DFT results

Q: What does PBEsol on HSE06 geometries give for the complex formed by a missing silicon atom and a nitrogen substitutional on carbon in 3C-SiC [No. 216] (3C polytype, charge -1, spin 1, about C3v symmetry, nucleus: Si with 4 C at 1.87 to 1.89 Å, 4.64 Å from the atom with the most spin, mean of 3 alike) (remark: the isotropic part lacks core polarization)?
A: The isotropic ²⁹Si hyperfine coupling a is -1.68 MHz and the axial ²⁹Si hyperfine coupling b (A∥ = a + 2b) is -0.37 MHz.